r2SCAN predicts that hexagonal HfZrSO in P-6m2 (m/n superlattice, m = 2, n = 2) has an average volume per atom of 14.7 A^3/atom.
PET-OMAD-S (machine-learned potential) gives trigonal ordered Cd0.5Zn0.25Hg0.25S0.5Se0.5 in P3m1 (m/n superlattice, m = 3, n = 3) an average volume per atom of 25.1 A^3/atom.